Q: What does hybrid DFT (HSE06) give for TiWAl₁₀ [P312]?
A: The elastic modulus C13 is 59.78 GPa, the elastic modulus C33 is 237.7 GPa, the elastic modulus C44 is 87.50 GPa, the highest spin moment of any atom is 0.914 Bohr magnetons, the polycrystalline Poisson's ratio ν (Hill average) is 0.231 and the polycrystalline longitudinal elastic wave velocity v_l is 6.992 km s⁻¹.

Task: estimate the DFT (r2SCAN) result for NaSrSbCl₆ [P312] (at the lattice parameters of NaCaSbCl₆).
Answer: elastic modulus C13 20.42 GPa, elastic modulus C33 30.33 GPa, elastic modulus C44 10.75 GPa, polycrystalline Poisson's ratio ν (Hill average) 0.355, polycrystalline longitudinal elastic wave velocity v_l 3.629 km s⁻¹ and polycrystalline transverse sound velocity 1.722 km s⁻¹